Computed values

r²SCAN on r²SCAN+rVV10 geometries predicts that a C atom (in a molecule with no bond to the surface; bonded to H and 2 C; one of 5 alike) of intact adsorbed SiPh(OMe)3 on hydroxyl-terminated α-Al2O3(0001) at a bridging OH coverage of 15.3 nm⁻² (0.73 nm⁻² coverage) has a Bader charge of C (ground state) of -0.04 e, a Bader charge of C (with the core hole, counting its charge) of -1.22 e, an adsorbate's gain of Bader electrons with the core hole (which overstates the charge transfer) of 0.08 and a range of the initial-state C 1s shifts over the like atoms (highest less lowest) of 0.09 eV. r²SCAN on r²SCAN+rVV10 geometries gives a C atom (bonded to 2 H, C and S; one of 2 alike) of intact adsorbed Et2S on bare Cu(111) (coverage 1.14 per nm²) a Bader charge of C (ground state) of -0.10 e, a Bader charge of C (with the core hole, counting its charge) of -1.06 e and an adsorbate's gain of Bader electrons with the core hole (which overstates the charge transfer) of 0.62. r²SCAN on r²SCAN+rVV10 geometries gives a C atom (in C2H5; bonded to 3 H and C; 2.4 Å above the adsorbate-free surface's top heavy atom) of reacted AlEt3 (split into C2H5Al (on Ga and N) and 2 × C2H5 (on Ga)) on bare (10-10) face of GaN (1.01 nm⁻² coverage) (remark: other products may be lower) a Bader charge of C (ground state) of -0.03 e, a Bader charge of C (with the core hole, counting its charge) of -1.11 e and an adsorbate's gain of Bader electrons with the core hole (which overstates the charge transfer) of 0.21. r²SCAN on r²SCAN+rVV10 geometries gives a C atom (in C2H6N; bonded to 3 H and N; one of 2 alike) of the adsorbed product of the step SiH(NMe2)3 → SiH(NMe2)2* + NMe2* on clean monoclinic HfO2(-111) slab (0.76 nm⁻² coverage) (remark: the product may have lower forms) a Bader charge of C (ground state) of 0.44 e, a Bader charge of C (with the core hole, counting its charge) of -0.73 e, an adsorbate's gain of Bader electrons with the core hole (which overstates the charge transfer) of 0.19 and a range of the initial-state C 1s shifts over the like atoms (highest less lowest) of 0.27 eV. r²SCAN on r²SCAN+rVV10 geometries predicts that a C atom (in C4H10AlO; bonded to 3 H and C) of reacted AlMe2(OiPr) (split into C4H10AlO (on Cu and O) and CH3 (on O)) on bare (111) face of Cu2O (0.81 nm⁻² coverage) (remark: another termination may be more stable; the surface is metastable, as it has a lower form; includes a rearrangement of the slab; other products may be lower) has a Bader charge of C (ground state) of 0.05 e, a Bader charge of C (with the core hole, counting its charge) of -1.10 e and an adsorbate's gain of Bader electrons with the core hole (which overstates the charge transfer) of 0.15. r2SCAN meta-GGA predicts that Ti(i) in 4H-SiC (space group #186) (4H structure, net charge +4) has a Bader charge of C (mean over 3 atoms 2.0 Å from the defect's centre) of -2.41 e, a Bader charge of Si (mean over 3 atoms 2.3 Å from the defect's centre) of 2.62 e, a Bader charge of C (mean over 3 atoms 2.4 Å from the defect's centre) of -2.63 e, a Bader charge of Si (mean over 3 atoms 2.5 Å from the defect's centre) of 2.66 e and a Bader charge of C (mean over 3 atoms 3.7 Å from the defect's centre) of -2.72 e. r²SCAN on r²SCAN+rVV10 geometries predicts that a C atom (in C6H17HfN2S; bonded to 3 H and C; one of 2 alike) of the adsorbed product of the step O-Hf(NEtMe)3* + H2S → O-Hf(NEtMe)2(SH)* + HNEtMe (earlier: Hf(NEtMe)4 binds at O-H and loses NEtMe as HNEtMe) on α-cristobalite SiO2(101) surface with 4.9 single silanol groups per nm² (0.61 nm⁻² coverage) (remark: the product may have lower forms) has a Bader charge of C (ground state) of -0.03 e, a Bader charge of C (with the core hole, counting its charge) of -1.09 e, an adsorbate's gain of Bader electrons with the core hole (which overstates the charge transfer) of 0.05 and a range of the initial-state C 1s shifts over the like atoms (highest less lowest) of 0.16 eV. r²SCAN on r²SCAN+rVV10 geometries predicts that a C atom (bonded to O and Co, and to Rh of the surface; one of 4 alike) of intact adsorbed dicobalt hexacarbonyl tert-butylacetylene on bare Rh(111) (coverage 1.01 per nm²) (remark: partly dissociated, with a bond stretched by over 18%; at best metastable, as a reacted form is lower) has a Bader charge of C (ground state) of 0.84 e, a Bader charge of C (with the core hole, counting its charge) of 0.17 e, an adsorbate's gain of Bader electrons with the core hole (which overstates the charge transfer) of 1.03 and a range of the initial-state C 1s shifts over the like atoms (highest less lowest) of 0.19 eV.